Simulation summary

triclinic ordered ScTa0.5Nb0.5O4 [P1] / LDA / formation energy referenced to the Pc phases of ScTaO4 and ScNbO4 0.177 meV per atom